First-principles data

- WRu2 (C2/m): r2SCAN abs. cross section per particle volume (small sphere in water, 400–700 nm) 7.5 μm²/μm³, abs. cross section per particle volume (small sphere in water, 700–1350 nm) 2.8 μm²/μm³
- Pd$_2$ZnIn (P4/mmm): r2SCAN abs. cross section per particle volume (small sphere in water, 400–700 nm) 30 μm²/μm³, abs. cross section per particle volume (small sphere in water, 700–1350 nm) 3.1 μm²/μm³
- CaY$_5$In$_6$ (Immm): r2SCAN abs. cross section per particle volume (small sphere in water, 400–700 nm) 14 μm²/μm³, abs. cross section per particle volume (small sphere in water, 700–1350 nm) 4.1 μm²/μm³
- La$_2$Sc$_4$Sn$_3$O$_2$ (I4/mmm): r2SCAN abs. cross section per particle volume (small sphere in water, 400–700 nm) 15 μm²/μm³, abs. cross section per particle volume (small sphere in water, 700–1350 nm) 6.2 μm²/μm³
- La$_4$Rh$_2$Au$_5$ (P2/m): r2SCAN abs. cross section per particle volume (small sphere in water, 400–700 nm) 17 μm²/μm³, abs. cross section per particle volume (small sphere in water, 700–1350 nm) 6.4 μm²/μm³
- Y$_2$FeGa (P4/mmm): r2SCAN abs. cross section per particle volume (small sphere in water, 400–700 nm) 14 μm²/μm³, abs. cross section per particle volume (small sphere in water, 700–1350 nm) 6.9 μm²/μm³
- ZrTa$_6$C$_3$S$_6$ (C2/m): r2SCAN abs. cross section per particle volume (small sphere in water, 400–700 nm) 19 μm²/μm³, abs. cross section per particle volume (small sphere in water, 700–1350 nm) 8.0 μm²/μm³
- Sc$_8$Ru$_2$Pt (Imm2): r2SCAN abs. cross section per particle volume (small sphere in water, 400–700 nm) 13 μm²/μm³, abs. cross section per particle volume (small sphere in water, 700–1350 nm) 4.4 μm²/μm³
- YPd$_6$Sn$_4$ (P$\bar{6}$m2): r2SCAN abs. cross section per particle volume (small sphere in water, 400–700 nm) 18 μm²/μm³, abs. cross section per particle volume (small sphere in water, 700–1350 nm) 6.3 μm²/μm³
- TiCoNiPt (Pmmm): r2SCAN abs. cross section per particle volume (small sphere in water, 400–700 nm) 6.9 μm²/μm³, abs. cross section per particle volume (small sphere in water, 700–1350 nm) 1.6 μm²/μm³
- CaY3Ag4 (P4/mmm): r2SCAN abs. cross section per particle volume (small sphere in water, 400–700 nm) 38 μm²/μm³, abs. cross section per particle volume (small sphere in water, 700–1350 nm) 6.5 μm²/μm³
- RuPdAl2 (Fm-3m): r2SCAN abs. cross section per particle volume (small sphere in water, 400–700 nm) 20 μm²/μm³, abs. cross section per particle volume (small sphere in water, 700–1350 nm) 6.9 μm²/μm³
- Nb6MoRh (Pm-3): r2SCAN abs. cross section per particle volume (small sphere in water, 400–700 nm) 9.9 μm²/μm³, abs. cross section per particle volume (small sphere in water, 700–1350 nm) 2.8 μm²/μm³
- BiPtSe (P3m1): r2SCAN abs. cross section per particle volume (small sphere in water, 400–700 nm) 14 μm²/μm³, abs. cross section per particle volume (small sphere in water, 700–1350 nm) 5.9 μm²/μm³
- ScPtBi (F-43m): r2SCAN abs. cross section per particle volume (small sphere in water, 400–700 nm) 9.1 μm²/μm³, abs. cross section per particle volume (small sphere in water, 700–1350 nm) 2.3 μm²/μm³
- ScAl$_2$ (Cmmm): r2SCAN abs. cross section per particle volume (small sphere in water, 400–700 nm) 14 μm²/μm³, abs. cross section per particle volume (small sphere in water, 700–1350 nm) 4.5 μm²/μm³
- SrAs$_2$ (Pnma): r2SCAN+rVV10 abs. cross section per particle volume (small sphere in water, 400–700 nm) 6.8 μm²/μm³, abs. cross section per particle volume (small sphere in water, 700–1350 nm) 3.5 μm²/μm³
- ScNi$_4$Ga (Cmmm): r2SCAN abs. cross section per particle volume (small sphere in water, 400–700 nm) 18 μm²/μm³, abs. cross section per particle volume (small sphere in water, 700–1350 nm) 4.5 μm²/μm³
- V$_6$SnAs (Pm$\bar{3}$): r2SCAN abs. cross section per particle volume (small sphere in water, 400–700 nm) 11 μm²/μm³, abs. cross section per particle volume (small sphere in water, 700–1350 nm) 3.5 μm²/μm³
- MgPd$_2$In$_3$ (Cmcm): r2SCAN abs. cross section per particle volume (small sphere in water, 400–700 nm) 18 μm²/μm³, abs. cross section per particle volume (small sphere in water, 700–1350 nm) 3.9 μm²/μm³
- Sr$_2$Ag$_4$SnGe$_3$ (P$\bar{4}$m2): r2SCAN abs. cross section per particle volume (small sphere in water, 400–700 nm) 28 μm²/μm³, abs. cross section per particle volume (small sphere in water, 700–1350 nm) 5.2 μm²/μm³
- V$_6$IrAl (Pm$\bar{3}$): r2SCAN abs. cross section per particle volume (small sphere in water, 400–700 nm) 11 μm²/μm³, abs. cross section per particle volume (small sphere in water, 700–1350 nm) 2.9 μm²/μm³
- La6RuIr (R-3): r2SCAN abs. cross section per particle volume (small sphere in water, 400–700 nm) 19 μm²/μm³, abs. cross section per particle volume (small sphere in water, 700–1350 nm) 5.2 μm²/μm³
- Ca$_4$GaSn (C2/c): r2SCAN abs. cross section per particle volume (small sphere in water, 400–700 nm) 27 μm²/μm³, abs. cross section per particle volume (small sphere in water, 700–1350 nm) 6.5 μm²/μm³
- Ca4Pd3Si (Pmm2): r2SCAN abs. cross section per particle volume (small sphere in water, 400–700 nm) 27 μm²/μm³, abs. cross section per particle volume (small sphere in water, 700–1350 nm) 7.4 μm²/μm³
- NiPtCuGa (F$\bar{4}$3m): r2SCAN abs. cross section per particle volume (small sphere in water, 400–700 nm) 21 μm²/μm³, abs. cross section per particle volume (small sphere in water, 700–1350 nm) 6.4 μm²/μm³
- ZrNi$_4$Cd (F$\bar{4}$3m): r2SCAN abs. cross section per particle volume (small sphere in water, 400–700 nm) 16 μm²/μm³, abs. cross section per particle volume (small sphere in water, 700–1350 nm) 3.9 μm²/μm³
- YIrB$_4$ (I4/mmm): r2SCAN abs. cross section per particle volume (small sphere in water, 400–700 nm) 11 μm²/μm³, abs. cross section per particle volume (small sphere in water, 700–1350 nm) 5.1 μm²/μm³
- TaNb$_6$Ga (Pm$\bar{3}$): r2SCAN abs. cross section per particle volume (small sphere in water, 400–700 nm) 12 μm²/μm³, abs. cross section per particle volume (small sphere in water, 700–1350 nm) 3.2 μm²/μm³
- SrMg4AgIn2 (R-3m): r2SCAN abs. cross section per particle volume (small sphere in water, 400–700 nm) 9.1 μm²/μm³, abs. cross section per particle volume (small sphere in water, 700–1350 nm) 3.2 μm²/μm³
- Ru2Si (I4/mmm): r2SCAN abs. cross section per particle volume (small sphere in water, 400–700 nm) 10 μm²/μm³, abs. cross section per particle volume (small sphere in water, 700–1350 nm) 4.7 μm²/μm³
- PdPt$_3$Ga$_4$ (R3): r2SCAN abs. cross section per particle volume (small sphere in water, 400–700 nm) 12 μm²/μm³, abs. cross section per particle volume (small sphere in water, 700–1350 nm) 4.3 μm²/μm³